Calculated properties

* sphalerite-type cadmium selenide, (110) face, 8.8 Å thick film: PBE+D3(BJ) E_vac − E_CBM 4.39 eV [observed: CdSe (hexagonal, P63mc): electron affinity 4.95 eV]
* BaHfTe3 (Pnma), (100) surface, 4.0 Å film: PBE0@PBE calculated bandgap 1.90 eV